| Formula | System | Functional | r(Cl-H) at the TS, bond broken [Å] | Lower bound for the TS imaginary mode (magnitude) [cm-1] |
|---|---|---|---|---|
| fluorinated anatase TiO2(001) slab, terminal F density 4.7 nm⁻² | etch step HCl(g) → Cl (on 1 Ti) + H (on 1 O), with the surface's Ti-F formed (HCl splitting its H-Cl bond, starting over Ti and O), 1.28 nm^2 surface supercell | r2SCAN+rVV10 | 1.37 | 339 |